Calculated properties

1. beta-Si3N4, nearest-neighbor C(N)–Si(N) pair, charge +1, spin 1/2, on the N site with 3 Si at a mean 1.73 Å and the N site with 3 Si at a mean 1.73 Å, about C1 symmetry, nucleus: N with 3 Si at 1.69 to 1.75 Å, 3.04 Å from the atom with the most spin: HSE (remark: this charge is never the stable one) principal ¹⁴N hyperfine value (smallest in size) 13.9 MHz, principal ¹⁴N hyperfine value (middle in size) 14.2 MHz, principal ¹⁴N hyperfine value (largest in size) 29.0 MHz, core-polarization part of the isotropic ¹⁴N hyperfine coupling -4.72 MHz
2. wurtzite GaN, nearest-neighbor O(N)–V(N) pair, charge +1, spin 1/2, about Cs symmetry, nucleus: N with 4 Ga at 1.93 to 1.97 Å, 3.61 Å from the atom with the most spin, mean of 2 alike: HSE principal ¹⁴N hyperfine value (smallest in size) 11.9 MHz, principal ¹⁴N hyperfine value (middle in size) 12.0 MHz, principal ¹⁴N hyperfine value (largest in size) 15.2 MHz, core-polarization part of the isotropic ¹⁴N hyperfine coupling -0.76 MHz
3. Si2N2O (space group Cmc21, no. 36), nearest-neighbor B(Si)–N(O) pair, charge 0, spin 1, about C1 symmetry, nucleus: N with 1 B at 1.55 Å and 2 Si at 1.72 to 1.73 Å, 2.53 Å from the atom with the most spin: HSE principal ¹⁴N hyperfine value (smallest in size) 0.50 MHz, principal ¹⁴N hyperfine value (middle in size) 0.64 MHz, principal ¹⁴N hyperfine value (largest in size) 5.93 MHz, core-polarization part of the isotropic ¹⁴N hyperfine coupling -1.66 MHz
4. wurtzite AlN (space group P63mc, no. 186), nearest-neighbor Y(Al)–V(N) pair, charge -1, spin 1, about Cs symmetry, nucleus: N with 4 Al at 1.91 to 1.95 Å and 1 Y at 2.89 Å, 2.89 Å from the atom with the most spin: HSE (remark: the ground state is unsure) principal ¹⁴N hyperfine value (smallest in size) 9.42 MHz, principal ¹⁴N hyperfine value (middle in size) 9.82 MHz, principal ¹⁴N hyperfine value (largest in size) 12.3 MHz, core-polarization part of the isotropic ¹⁴N hyperfine coupling -0.84 MHz
5. monoclinic ZrO2, nearest-neighbor N(O)–Y(Zr) pair, charge +1, spin 1/2, on the O site with 3 Zr at a mean 2.09 Å, about C1 symmetry, nucleus: N with 1 O at 1.38 Å, 2 Zr at 2.17 to 2.28 Å and 1 Y at 3.02 Å, part of the defect and with the most spin: HSE principal ¹⁴N hyperfine value (smallest in size) -6.32 MHz, principal ¹⁴N hyperfine value (middle in size) -9.17 MHz, principal ¹⁴N hyperfine value (largest in size) 112 MHz, core-polarization part of the isotropic ¹⁴N hyperfine coupling -39.9 MHz
6. cubic BN, nearest-neighbor Be(B)–C(N) pair, charge -1, spin 1/2, about C3v symmetry, nucleus: N with 3 B at 1.53 Å and 1 Be at 1.63 Å, 2.76 Å from the atom with the most spin, mean of 3 alike: HSE principal ¹⁴N hyperfine value (smallest in size) 2.27 MHz, principal ¹⁴N hyperfine value (middle in size) 2.27 MHz, principal ¹⁴N hyperfine value (largest in size) 6.89 MHz, core-polarization part of the isotropic ¹⁴N hyperfine coupling -1.20 MHz